First-principles data

The etch step (*O)3SiF + HF(g) → (*O)2SiF2 + *OH (HF breaking the Si-O back bond, with a neighbouring group of the surface as the proton's relay) on α-cristobalite SiO2(101) with 4.9 NH2 per nm² (1.63 nm² cell) was studied in r2SCAN+rVV10 (remark: the surface is metastable, as it has a lower form), where its zero-point energy correction to the barrier relative to the adsorbed reactant equals -0.05 eV, its zero-point vibrational energy (ZPVE) contribution to the transition state energy relative to isolated reactants equals 0.03 eV, its zero-point vibrational energy (ZPVE) correction to the pre-reaction adsorption energy equals 0.08 eV and its zero-point energy difference, product minus isolated reactants equals 0.07 eV.